First-principles data

Compound, Space group, Case, Theory, Remark, Result
ThCr2Si2-type NpCo2Si2, -, -, PBEsol+SOC, not the ground state, density of states within about 0.4 eV of the Fermi energy 1.513 states/eV per atom; largest single-site spin moment (m_max) 2.829 μB; largest orbital moment magnitude on any atom 2.833 μB
IrRh8(0 0 1), I4/mmm, film thickness 3.8 Å, r2SCAN+D3(BJ)+SOC, -, electron work function 5.2 eV